Calculated properties

- amorphous form of InGaZnO4, O atom (bonded to 3 In at 2.07 to 2.18 Å), pristine structure from quench run 2: DFT (r2SCAN) (remark: such values missed their lab check; a learned potential made the glass) ¹⁷O quadrupole coupling C_Q (eQV_zz/h) 6.21 MHz, EFG tensor asymmetry 0.30